Simulation summary

crystal  symmetry  system  theory  remark  result
RbRhTe2  R-3m  -  TM  doubtful  hole effective mass mh* harmonically averaged over directions 0.604 m0
Ti2N2S  I4/mmm  -  r²SCAN+SOC  -  hole effective mass mh* harmonically averaged over directions 0.437 m0
Mg5ZnS3Se3  R3  -  PBEsol  -  hole effective mass mh* harmonically averaged over directions 0.618 m0
Rb2ZnO2  I4/mmm  -  EV93  -  hole effective mass mh* harmonically averaged over directions 2.560 m0
Ca4PBiO  I4mm  -  r2SCAN  -  hole effective mass mh* harmonically averaged over directions 0.332 m0
rosiaite-type calcium metaantimonate  -  -4.5% equibiaxial strain in (0001)  mBJ  doubtful  hole effective mass mh* harmonically averaged over directions 2.563 m0
Sr4As2HBr  R-3m  -  r2SCAN  -  hole effective mass mh* harmonically averaged over directions 0.882 m0
Cu2HOCl  P4mm  -  optB88-vdW  doubtful: the gap is so narrow that the bands may be inverted  hole effective mass mh* harmonically averaged over directions 3.479 m0
InB4N3P2  Imm2  -  PBEsol  -  hole effective mass mh* harmonically averaged over directions 0.433 m0
InGaAl2Sb4  I-4  -  PBEsol  -  hole effective mass mh* harmonically averaged over directions 0.100 m0; shear modulus (VRH average) 27.16 GPa; Hill-averaged Young's modulus 69.05 GPa; single-crystal elastic constant C11 75.20 GPa; single-crystal elastic constant C12 37.68 GPa
Ca2RuH6  Fm-3m  on the lattice of Sr2RuH6  PBEsol  doubtful  hole effective mass mh* harmonically averaged over directions 9.258 m0
CdIn4Sb4S  R3m  -  HSE06  doubtful: the gap is so narrow that the bands may be inverted  hole effective mass mh* harmonically averaged over directions 0.062 m0